First-principles data

compound, system, functional, result
isolated F⁰–Cr⁰ atom pair, "sign convention: + for a positive Cr end, state: lowest found", scalar-relativistic r2SCAN, dipole moment at a separation of 1.5 Å 1.50 D
gaseous GaMe2(NHMe), -, PBE0-D3(BJ), electric dipole moment 0.18 D; ε_HOMO -6.37 eV; theoretical HOMO-LUMO separation 6.03 eV; vibrational zero-point energy 329.7 kJ/mol; entropy at 298 K and standard pressure 393 J/(mol K); harmonic wavenumber of the most intense infrared absorption 2995 cm-1
gaseous SiMe2Et, name: ethyldimethylsilicon, ωB97M-V without VV10//ωB97X-D3(BJ), μ 0.67 D
isolated La⁰–Bi⁰ atom pair, "sign convention: + for a positive Bi end, state: lowest found", scalar-relativistic r2SCAN, dipole moment at a separation of 2.6 Å -6.76 D
gaseous ZnEt2(C2H4), -, PBE0-D3(BJ), electric dipole moment 0.58 D; ε_HOMO -6.39 eV; theoretical HOMO-LUMO separation 5.74 eV; vibrational zero-point energy 475.1 kJ/mol; entropy at 298 K and standard pressure 466 J/(mol K); harmonic wavenumber of the most intense infrared absorption 3023 cm-1
gaseous MoH(CO)3, name: tricarbonylhydridomolybdenum, ωB97M-V without VV10//ωB97X-D3(BJ), μ 3.19 D
an isolated pair of neutral He and Xe atoms, "lowest electronic state found, positive if the Xe end is positive", scalar-relativistic r2SCAN, dipole moment at a separation of 1.4 Å -2.36 D; dipole moment at a separation of 1.5 Å -1.98 D; dipole moment at a separation of 1.6 Å -1.65 D; dipole moment at a separation of 1.8 Å -1.14 D; dipole moment at a separation of 2 Å -0.79 D; dipole moment at a separation of 2.2 Å -0.54 D
gaseous c-C4HF7, name: heptafluorocyclobutane, ωB97M-V without VV10//ωB97X-D3(BJ), μ 1.44 D; mean static electronic polarizability volume α′ 7.75 Å^3
gaseous SiBr, -, PBE0-D3(BJ), electric dipole moment 0.73 D; ε_HOMO -5.25 eV; theoretical HOMO-LUMO separation 2.11 eV; vibrational zero-point energy 2.5 kJ/mol; entropy at 298 K and standard pressure 247 J/(mol K); harmonic wavenumber of the most intense infrared absorption 420 cm-1
gaseous Mo(HCOO)(OH)Br2, -, ωB97X-D3(BJ), dipole moment μ 4.07 D
gaseous [La(NMe2)3]2, -, PBE0-D3(BJ), electric dipole moment 0.04 D; ε_HOMO -5.27 eV; theoretical HOMO-LUMO separation 4.63 eV; vibrational zero-point energy 1263.8 kJ/mol; entropy at 298 K and standard pressure 882 J/(mol K); harmonic wavenumber of the most intense infrared absorption 2936 cm-1
gaseous VO(NH2)3, name: triamidooxovanadium, ωB97M-V without VV10//ωB97X-D3(BJ), μ 2.53 D
gaseous LaCl2(NCO), name: dichloro(isocyanato)lanthanum, ωB97M-V without VV10//ωB97X-D3(BJ), μ 1.87 D
gaseous GeClI2, name: chlorodiiodogermyl radical, ωB97M-V without VV10//ωB97X-D3(BJ), μ 1.03 D
isolated H⁰–Ca⁰ atom pair, "sign convention: + for a positive Ca end, state: lowest found", scalar-relativistic r2SCAN, dipole moment at a separation of 1.2 Å 1.09 D; dipole moment at a separation of 1.3 Å 1.11 D; dipole moment at a separation of 1.4 Å 1.19 D; dipole moment at a separation of 1.5 Å 1.35 D
gaseous HfCl3(O2CH), name: trichloro(formato)hafnium, ωB97M-V without VV10//ωB97X-D3(BJ), μ 3.21 D